First-principles data

Compound, Symmetry, System, Functional, Remark, Result
matlockite-type BaFI, P4/nmm, "O substituting for F, 1 in 8", DFT-r2SCAN, -, net spin moment of the cell 0.999 μB; largest spin moment on one atom 0.637 μB
Nb2WReSe8, #25, "Te-on-Se substitution (site 3 of 4), 1 in 16", HSE06+D3(BJ), -, spin polarisation near the Fermi level -23.59 %
lithium hexafluorogermanate, #136, "Pb-on-Li substitution, 1 in 8", DFT-PBEsol, -, net spin moment of the cell 1 μB; largest spin moment on one atom 0.249 μB
Ge3Se2Te, #11, "(010) slab, 6.1 Å film", HISS, -, calculated smallest direct gap 1.094 eV
MgLaY, #107, -, PET-MAD-S 1.6 (machine-learned potential), -, energy of formation -0.06 eV per atom
Sc5Al3N8, #166, "C-on-N substitution (site 3 of 4), 4.17% C", DFT-r2SCAN, "doubtful: the moment doesn't fit the electron count, so bands are partly filled on this k-mesh", net spin moment of the cell 0.625 μB; largest spin moment on one atom 0.274 μB
NbW6Mo, #123, "neutral W vacancy defect (site 2 of 3), 32-atom cell", DFT-r2SCAN, -, density of states within about 0.4 eV of the Fermi level 0.491 states/eV per atom
Zr6In2N, #225, -, DFT-r2SCAN, -, density of states within about 0.2 eV of the Fermi level 1.169 states/eV per atom
Ba3AuAg3, -, "(100) thin film, about 11 Å thick (on the ordered crystal's own axes), with Zn for the outermost Ag", DFT-HSE06, doubtful: this k-mesh is coarse for a metal, work function 2.45 eV
VMoN2, #187, "(11-20) slab, 5.6 Å film", PET-OMAD-S (machine-learned potential), -, surface energy 2.78 J/m²
Li7TaO6, #146, -, WC, -, calculated widest gap near the Fermi level 4.407 eV; calculated gap between filled and empty levels 4.407 eV
Rb2Cd2OSe2, #12, "(010) slab, 8.5 Å film", DFT-HSE06, -, surface energy 0.39 J/m²
MgZnSe2, Pmc21, "As substituting for Se (site 2 of 2), 1 in 16", DD-RSH-CAM, -, calculated gap between filled and empty levels 1.734 eV; net spin moment of the cell 1 μB; largest spin moment on one atom 0.348 μB
Rb4IrO4, #87, "(100) slab, 8.2 Å film", DFT-r2SCAN, not the ground state, largest spin moment on one atom 1.338 μB
W2NiB2, Immm, "(010) surface, 6.8 Å film", DFT-HSE06, -, calculated band gap 0.00 eV
L21 TaCo2Al, -, "As-on-Al substitution, 1 in 8", DFT (LDA), -, density of states within about 0.4 eV of the Fermi level 0.800 states/eV per atom; spin polarisation near the Fermi level -16.45 %; net spin moment of the cell 12.29 μB; largest spin moment on one atom 0.739 μB